Formula & Case & Functional & Remark & Result \\
\hline
amorphous HfO$_{2}$ with a surface F density of 6.7 nm⁻² & MoO2Cl2 adsorbed on a full inhibitor layer of (dimethylamino)trimethylsilane (bound by SiMe3(NMe2) + F* → C2H6N* + SiC3H9F; 2.5 per nm²), less one molecule per cell,, surface cell area 1.19 nm² & transition-state theory on HSE06-D3(BJ)//r2SCAN+rVV10 & not checked against measurements; one patch of a glass that a learned potential made; the slab has a lower form; with estimated vibrations & Arrhenius activation energy of molecular desorption (400 °C) 1.41 eV; log10 of the rate constant of molecular desorption in s⁻¹ (250 °C) 4.5; log10 of the rate constant of molecular desorption in s⁻¹ (400 °C) 7.5; log10 of the rate constant of molecular desorption in s⁻¹ (550 °C) 9.4 \\
amorphous SiO2 with 4.1 OH per nm² & tris(methylcyclopentadienyl)yttrium adsorbed on a full inhibitor layer of (dimethylamino)trimethylsilane (bound by SiMe3(NMe2) + H* → SiC3H9* + C2H7N; 2.8 per nm²), less one molecule per cell,, 1.45 nm² cell & transition-state theory on HSE06-D3(BJ)//r2SCAN+rVV10 & not checked against measurements; one patch of a glass that a learned potential made; the slab has a lower form; with estimated vibrations & Arrhenius activation energy of molecular desorption (250 °C) 0.91 eV; log10 of the rate constant of molecular desorption in s⁻¹ (150 °C) 7.3; log10 of the rate constant of molecular desorption in s⁻¹ (250 °C) 9.4; log10 of the rate constant of molecular desorption in s⁻¹ (350 °C) 10.8 \\
TiN(111), with a full layer of O in the places of the next N, and H on one O in three & bis(ethylbenzene)molybdenum adsorbed, 1.62 nm² cell & transition-state theory on optB88-vdW//r2SCAN+rVV10 & not checked against measurements & Arrhenius activation energy of molecular desorption (250 °C) 1.38 eV; log10 of the rate constant of molecular desorption in s⁻¹ (150 °C) 2.0; log10 of the rate constant of molecular desorption in s⁻¹ (250 °C) 5.2; log10 of the rate constant of molecular desorption in s⁻¹ (350 °C) 7.3; log10 of the rate constant of molecular desorption in s⁻¹ (450 °C) 8.8 \\
clean Ru(0001) & tricarbonyl(trimethylenemethane)ruthenium adsorbed on a full inhibitor layer of diethyl disulfide (bound by Et2S2 → 2 C2H5S*; 2.5 per nm²), less one molecule per cell,, surface cell area 1.57 nm² & transition-state theory on rev-vdW-DF2//r2SCAN+rVV10 & not checked against measurements; with estimated vibrations & Arrhenius activation energy of molecular desorption (250 °C) 1.29 eV; log10 of the rate constant of molecular desorption in s⁻¹ (150 °C) 2.8; log10 of the rate constant of molecular desorption in s⁻¹ (250 °C) 5.8; log10 of the rate constant of molecular desorption in s⁻¹ (350 °C) 7.7 \\